DFT results

Compound  Space group  System  Theory  Remark  Result  experimental value
Ba2Pb2P2O  I4/mmm, tetragonal  -  r2SCAN  doubtful  lowest optical phonon at the zone centre (negative if imaginary) -102.8 cm⁻¹  -
AgNCO  Cmcm, orthorhombic  (100) plane strained biaxially by +2%  LDA  doubtful: it relaxed to a cell whose proportions differ from the given one's by over 8%  lowest optical phonon at the zone centre (negative if imaginary) 23.54 cm⁻¹  -
Sr2ThLi2Se5  C2/m, monoclinic  -  PBEsol  -  electron effective mass 0.50 m_e  -
WSSe  R3m  +1.5% biaxial strain in the (0001) plane  GFN1-xTB (tight binding)  doubtful: it relaxed to a cell whose proportions differ from the given one's by over 8%  energy relative to the unstrained cell 5.370 meV/atom; mean in-plane stress, positive in tension 3.196 GPa  -
GdTeCl  P4/nmm  -  WC  -  magnetic moment 2.33 μB/atom  -
MgZnSSe  P6_3mc, hexagonal  at p = 2 GPa  PET-OMat-S (machine-learned potential)  -  mean lattice thermal conductivity at 300 K 11.70 W/(m K); lattice thermal conductivity across the c axis at 300 K 13.54 W/(m K); lattice thermal conductivity along the c axis at 300 K 8.035 W/(m K); mean lattice thermal conductivity at 300 K with a single isotope of each element 12.21 W/(m K)  -
KClF6  R-3, rhombohedral  -  SevenNet-l3i5 (machine-learned potential)  doubtful  volume 14.9 Å³/atom  -
osbornite (TiN)  -  -  r2SCAN  -  density of states within about 0.2 eV of the Fermi level 0.405 states/eV per atom; mean Fermi velocity 7.306 10⁵ m/s; Drude plasma energy (mean over directions) 7.867 eV; resistivity times mean free path, ρλ (mean over directions) 5.988 10⁻¹⁶ Ω m²  plasma energy 7 eV